Compound, Symmetry, Case, Theory, Remark, Result
europium strontium oxide EuSrO2, P4/mmm, "(110) facet, slab thickness = 7.7 Å", DFT-PBE, -, net spin moment 1.73 μ_B/atom
Pt3CuAl4 intermetallic, R3, "silicon at the aluminum position (next to 1 Cu and 6 Pt), 1 in every 16 substituted", PET-MAD-S 1.6 (machine-learned potential), -, substitutional energy 1.20 eV
MgSiN2(11-20) slab, R3m, slab thickness = 7.7 Å, HSE06@PBE, -, conduction band minimum below the vacuum level 2.88 eV
MoSeTe, P-6m2, "neutral tellurium interstitial, 24-atom supercell, referenced to the pure elements", PET-OMAD-S+D3(BJ) (machine-learned potential), -, ΔE_f 4.15 eV
Ca3Cu2O4Cl2, I4/mmm, "neutral oxygen vacancy, 44-atom supercell, referenced to the pure elements", SevenNet-0 (machine-learned potential), -, ΔE_f 2.26 eV
TiGeSi2N4O2, P1, -, r2SCAN+rVV10, doubtful, electron effective mass m* 1.56 m_e
indium gallium arsenide In2GaAs3, I-4m2, "neutral arsenic vacancy (next to 2 Ga and 2 In), 30 atoms/cell", DFT (LDA), -, calculated maximum gap around the Fermi energy 0.482 eV; calculated gap between the highest occupied and lowest unoccupied levels 0.000 eV
zirconium vanadium carbide ZrVC2, P4/mmm, "phosphorus at the carbon position (next to 4 V and 2 Zr), 1 in every 16 substituted", DFT (r2SCAN), -, DOS within ~0.4 eV of E_F 0.394 states/eV per atom